First-principles data

According to DFT (PBEsol), Ir2NiGa (No. 225) has a near-Fermi-level density of states (DOS, window half-width ≈ 0.4 eV) of 1.004 states/eV per atom, a degree of spin polarisation around E_F of -18.36 % and a max. atomic spin moment m_s of 0.740 μ_B.

According to WC, Ag substituting for Pt (next to 4 Au and 8 Pt) in Pt6AuIn (P4/mmm) (1 in 24) has a near-Fermi-level density of states (DOS, window half-width ≈ 0.4 eV) of 0.861 states/eV per atom.

According to HSE06 hybrid DFT, Pt4Au8GaSn11 (No. 5) has a near-Fermi-level density of states (DOS, window half-width ≈ 0.4 eV) of 0.307 states/eV per atom.

According to AM05, Zr incorporated on the Ca sublattice (Zr_Ca) in CaMgLa2 (No. 123) (1/8 substitution) has a near-Fermi-level density of states (DOS, window half-width ≈ 0.4 eV) of 1.289 states/eV per atom.